First-principles data

Q: What does r2SCAN+rVV10 give for the etch step PF3(g) → F (on 1 Al) + PF2 (on 1 Al and 1 O), with the surface's Al-O parted (PF3 breaking its P-F bond) on bare α-Al2O3(0001) (1.37 nm² cell) (remark: not checked against measurements)?
A: The pre-reaction adsorption energy (negative = favorable) is -0.83 eV and the energy of reaction (infinitely separated reactants to product) is -2.07 eV.

Q: What does DFT-r2SCAN give for a pair made of substitutional hafnium on the lanthanum site and a vacant oxygen site (Hf_La–Va_O) in hexagonal La2O3 (defect charge +1, at the O position coordinated by 6 lanthanum atoms at 2.73 Å) (remark: leaves out electrons in basins with no nucleus)?
A: The net atomic charge from Bader analysis for one O atom 3.2 Å from the center of the defect is -1.35 e, the net atomic charge from Bader analysis for one O atom 3.3 Å from the center of the defect is -1.36 e, the Bader charge of one O atom 3.4 Å from the defect center (lower value of the 2 types at that distance) is -1.42 e, the Bader charge of one O atom 3.4 Å from the defect center (higher value of the 2 types at that distance) is -1.36 e, the net atomic charge from Bader analysis for one O atom 3.6 Å from the center of the defect is -1.37 e and the net atomic charge from Bader analysis for one La atom 4.0 Å from the center of the defect is 2.09 e.

Q: What does r2SCAN on r2SCAN+rVV10 geometries give for the adsorbed product of the step OH* + AcOH → OAc* + H2O on hydroxylated rutile SnO2(110) with surface densities of 4.7 terminal and 4.7 bridging OH per nm² (adsorption density 0.78 nm⁻²) (remark: the product may have lower forms)?
A: The ΔE_vac (adsorbate-covered minus adsorbate-free surface) is -0.14 eV.

Task: estimate the r2SCAN+rVV10 result for the band of the Hf-N stretch of NH2 bonded to Hf (one mode per cell) at the reacting site before the step N-Hf(NH2)(NEtMe)2* + NH3 → N-Hf(NH2)2(NEtMe)* + HNEtMe (earlier: Hf(NEtMe)4 binds at N-H and loses NEtMe as HNEtMe, then NH3 replaces the grafted group's NEtMe with NH2, releasing HNEtMe) on β-Si3N4(0001) with surface densities of 6.0 nm⁻² for NH2 and 6.0 nm⁻² for NH (cell area 1.5 nm²) (remark: such values missed their lab check in r2SCAN+rVV10; less sure, as it couples to atoms that were held).
Answer: ω_harm 530 cm⁻¹